Within r2SCAN, an O atom (bonded to 3 In and 1 Ga; to 2 In and 2 Ga without the defect; 3.57 Å from the defect) at an O vacancy (charge +2; the missing O was bonded to 2 In, 1 Ga and 1 Zn; nearest metals In at 1.9 Å, Ga at 2.0 Å, In at 2.6 Å, In at 2.9 Å and Zn at 3.2 Å) in amorphous phase of In-Ga-Zn-O with 3:1:2 cation stoichiometry (remark: not checked against measurements; a learned potential made the glass; includes a lasting rearrangement of the glass; without the cell's charged background, about 0.2 eV higher per unit of positive charge; with the core hole its sign may differ) is found to have an initial-state O 1s core-level shift (CLS) from the mean O binding energy in the defect-free film of -0.11 eV and a change in the atom's initial-state O 1s binding energy on introducing the defect of -0.22 eV.